Calculated properties

otherwise unpassivated AlAs(110) surface, reaction AsH2* → AsH* + H* (decomposition of an adsorbed fragment; the group's H moves to a surface As atom that is three or more bonds from its site) at two bonded surface atoms (Al-AsH2 and As-H), periodic surface cell, 1.36 nm² by rev-vdW-DF2//r2SCAN+rVV10 (remark: not checked against measurements) -> energy of reaction 0.87 eV
4H-silicon carbide, substitutional Re impurity at the Si site (ReSi), minimum-energy configuration at every charge state by DD-r2SCAN (remark: not checked against measurements) -> minimum principal component of the elastic dipole tensor, charge state +1, Fermi level at the valence band maximum (positive for expansion) 4.1 eV, intermediate principal value of the force dipole tensor (elastic dipole, positive for dilation of the crystal) in the +1 charge state, EF at the valence band top 11.3 eV, largest principal value of the elastic dipole tensor in charge state +1 with the Fermi level at the VBM (positive for lattice expansion) 11.3 eV
IrAl in #221, Na diffusing by the vacancy mechanism, replacing iridium, with an iridium-site vacancy as its partner by RPBE on r2SCAN geometries (remark: the same calculation in r2SCAN missed its lab check; an upper bound) -> extrinsic diffusion activation energy (fixed vacancy concentration) 4.46 eV
missing O atom with F added, near the boundary of amorphous HfO2 on amorphous InGa3Zn2O8, 1.4 Å into the a-InGa3Zn2O8 from interface 1 by HSE06 (remark: one site in one model; includes a wider rearrangement of the stack; a lower state of another sort isn't counted; a lower structure may be missing; not checked against measurements) -> binding energy of F relative to interstitial F at 5.4 Å into the amorphous InGa3Zn2O8, positive for bound, EF at the a-InGa3Zn2O8 VBM 0.71 eV, Eb(F) referenced to F interstitial 5.4 Å inside a-InGa3Zn2O8, bound > 0, EF = midgap of a-InGa3Zn2O8 0.71 eV
gas-phase dissociative electron attachment e⁻ + InMe2Ph → InMe2 + Ph⁻ by CCSD(T)//ωB97X-D3(BJ) (remark: not checked against measurements) -> thermodynamic energy threshold E_thr at 0 K 2.15 eV
hydroxylated (101) face of α-cristobalite SiO2 with 4.9 OH nm⁻² present as single silanols, band of the Si-O stretch of OH bonded to Si (2 modes per cell) at the reacting site after the step O-MoCl4* + H2O → O-MoCl3(OH)* + HCl (earlier: MoCl5 binds at O-H and loses Cl as HCl), supercell cross-section 1.6 nm² by r2SCAN+rVV10 (remark: such values missed their lab check in r2SCAN+rVV10; the product may have lower forms) -> lowest harmonic frequency in the band 899 1/cm, max. harmonic freq. in the band 919 1/cm
HI on the (0001) face of ruthenium precovered by N,N′-dimethylacetamidinate at 3.1 per nm², 1.59 nm² cell, Me-amd: N,N'-dimethylacetamidinate by RPBE//rev-vdW-DF2 (remark: the same calculation in rev-vdW-DF2 missed its lab check on clean surfaces; an adsorbed state may be short-lived; the clean surface's cell may differ in width; it binds differently on the clean surface) -> change in adsorbate binding energy from the clean surface (positive = weakened, negative = strengthened) 0.35 eV
Mo3Si (trimolybdenum silicide) in #223, substitutional Cr impurity at the Si site (CrSi) by r2SCAN (remark: not checked against measurements) -> solution energy of Cr relative to bulk Cr and bulk Si 2.08 eV
a-In–Ga–Zn–O with cation ratio In:Ga:Zn = 1:3:2, Ga atom (bonded to 4 O; 3.63 Å from the defect) at an O vacancy holding two H (charge 0; as two H on metals; the missing O was bonded to 1 Ga and 3 Zn; nearest metals Zn at 1.7 Å, Zn at 2.0 Å, Ga at 2.3 Å, Zn at 2.9 Å and Ga at 3.2 Å) by r2SCAN (remark: not checked against measurements; a learned potential made the glass; with the core hole its sign may differ) -> initial-state Ga 1s core-level shift (CLS) from the mean Ga binding energy in the defect-free film 0.09 eV, defect-induced initial-state shift in the Ga 1s binding energy of the same atom 0.12 eV
hexagonal La2O3 in P-3m1, Ge on La's site next to Ge on La's site, charge -1, spin 1/2, about C1 symmetry, nucleus: O with 1 Ge at 1.82 Å and 3 La at 2.55 to 2.63 Å, 1.82 Å from the atom with the most spin by HSE06 (remark: this charge is never the stable one) -> isotropic hyperfine parameter a for ¹⁷O -45.2 MHz, ¹⁷O anisotropic HFCC A_aniso (A∥ = A_iso + 2A_aniso) -15.3 MHz, electric quadrupole interaction constant eQV_zz/h of O-17 -4.95 MHz, ηQ 0.33, Voronoi atomic spin population ρ 0.092 electrons, PAW-sphere s spin population of the atom 0.006 electrons
a free-standing (-111) film of 6 cation layers cut from monoclinic (P21/c) HfO2, with 2 H2O taken up on each face, doped with 2 Gd for Hf and 1 O vacancy per 44 Å² cell, dopants in the second cation layer by LDA on r2SCAN+rVV10 geometries (remark: not checked against measurements; sensitive to the arrangement of H) -> ΔE_vac(doped) − ΔE_vac(undoped) with ΔE_vac taken as dopant-side face minus far face -0.36 eV
a-In–Ga–Zn–O with cation ratio In:Ga:Zn = 5:1:6, In atom (with a share of the trapped electrons; neighbours O at 2.12, 2.24, 2.33 and 2.45 Å; nearest metal In at 2.99 Å; 2.13 Å from the defect) at an O vacancy holding one H (charge -1; as H on metal; the missing O was bonded to 4 In; nearest metals In at 1.5 Å, In at 2.1 Å, In at 2.2 Å, In at 2.5 Å and Zn at 3.7 Å) by r2SCAN (remark: a learned potential made the glass; it may ionize in a larger cell; metals trap two of the electrons, and in HSE06 such forms are almost never as stable as charge +1) -> sphere-projected s population difference for the same atom (defective minus defect-free) 0.19